Computed values

When Cu1 Si1 Zr1 (space group P4/nmm) is calculated with r²SCAN, the color coordinate L* is 74, the a* (CIELAB colour) is -2, the colour coordinate b* is 0.00 and the metric chroma C*ab is 2.

When LaCu2SbAs (space group P4/nmm) is calculated with r²SCAN, the color coordinate L* is 77, the a* (CIELAB colour) is -2, the colour coordinate b* is -1 and the metric chroma C*ab is 2.

When Ca2 In1 Pt2 (space group Immm) is calculated with r²SCAN, the color coordinate L* is 76, the a* (CIELAB colour) is -4, the colour coordinate b* is 14 and the metric chroma C*ab is 15.

We ran r²SCAN on P1 Te1 Zr2 (space group P63/mmc) and found that its color coordinate L* is 69, its a* (CIELAB colour) is 0.00, its colour coordinate b* is 5 and its metric chroma C*ab is 5.

When Zr2TiPt9 (space group P4/mmm) is calculated with r²SCAN, the color coordinate L* is 82, the a* (CIELAB colour) is -1, the colour coordinate b* is 0.00 and the metric chroma C*ab is 1.

We ran r²SCAN on Cu1 Fe2 Ni5 (space group I4/mmm) and found that its color coordinate L* is 85, its a* (CIELAB colour) is -1, its colour coordinate b* is 0.00 and its metric chroma C*ab is 1.

When BaSn (space group Cmcm) is calculated with r²SCAN, the color coordinate L* is 71, the a* (CIELAB colour) is 2, the colour coordinate b* is -6 and the metric chroma C*ab is 6.

We ran r²SCAN on Ag2 Mg4 Zn1 (space group R-3m) and found that its color coordinate L* is 92, its a* (CIELAB colour) is -3, its colour coordinate b* is -1 and its metric chroma C*ab is 4.

We ran r²SCAN on Fe4 Ni1 Pt4 (space group I4/mmm) and found that its color coordinate L* is 82, its a* (CIELAB colour) is -1, its colour coordinate b* is 0.00 and its metric chroma C*ab is 1.

We ran r²SCAN on In2 Ti1 Zr9 (space group P4/mmm) and found that its color coordinate L* is 81, its a* (CIELAB colour) is 1, its colour coordinate b* is 3 and its metric chroma C*ab is 4.

When As1 La1 Ni1 O1 (space group P4/nmm) is calculated with r²SCAN, the color coordinate L* is 62, the a* (CIELAB colour) is 1, the colour coordinate b* is 0.00 and the metric chroma C*ab is 1.

We ran r²SCAN on C3 Mo2 Si3 Ti4 (space group C2/c) and found that its color coordinate L* is 74, its a* (CIELAB colour) is 3, its colour coordinate b* is 1 and its metric chroma C*ab is 3.

We ran r²SCAN on LaAgAuSn (space group F-43m) and found that its color coordinate L* is 79, its a* (CIELAB colour) is 5, its colour coordinate b* is 10 and its metric chroma C*ab is 11.

When Mg2HfAl5 (space group I4/mmm) is calculated with r²SCAN, the color coordinate L* is 85, the a* (CIELAB colour) is 1, the colour coordinate b* is -1 and the metric chroma C*ab is 1.

We ran r²SCAN on B2 Ru2 Sr1 (space group I4/mmm) and found that its color coordinate L* is 67, its a* (CIELAB colour) is -3, its colour coordinate b* is 2 and its metric chroma C*ab is 3.

We ran r²SCAN on Sc4Rh2PtGa (space group R-3m) and found that its color coordinate L* is 67, its a* (CIELAB colour) is 11, its colour coordinate b* is 7 and its metric chroma C*ab is 13.

We ran r²SCAN on Au1 C1 Co1 Sc2 (space group P4/mmm) and found that its color coordinate L* is 72, its a* (CIELAB colour) is -3, its colour coordinate b* is -4 and its metric chroma C*ab is 5.

When ScCoNiGa (space group F-43m) is calculated with r²SCAN, the color coordinate L* is 77, the a* (CIELAB colour) is -4, the colour coordinate b* is 7 and the metric chroma C*ab is 8.

We ran r²SCAN on Al2 Ba3 Si1 Sn1 (space group Imm2) and found that its color coordinate L* is 70, its a* (CIELAB colour) is 0.00, its colour coordinate b* is -3 and its metric chroma C*ab is 3.

When Co1 Ga5 U1 (space group P4/mmm) is calculated with r²SCAN, the color coordinate L* is 79, the a* (CIELAB colour) is 1, the colour coordinate b* is -2 and the metric chroma C*ab is 2.

When Ti5Si3N (space group P63/mcm) is calculated with r²SCAN, the color coordinate L* is 76, the a* (CIELAB colour) is 1, the colour coordinate b* is 1 and the metric chroma C*ab is 1.

When Cu2 Mg1 Zn1 (space group Fm-3m) is calculated with r²SCAN, the color coordinate L* is 79, the a* (CIELAB colour) is 29, the colour coordinate b* is 2 and the metric chroma C*ab is 29.

When Ca1 La1 P2 Pd2 (space group P-3m1) is calculated with r²SCAN, the color coordinate L* is 66, the a* (CIELAB colour) is 5, the colour coordinate b* is -1 and the metric chroma C*ab is 5.

We ran r²SCAN on Au7 Ga1 Ge2 (space group Cmmm) and found that its color coordinate L* is 83, its a* (CIELAB colour) is -1, its colour coordinate b* is 4 and its metric chroma C*ab is 4.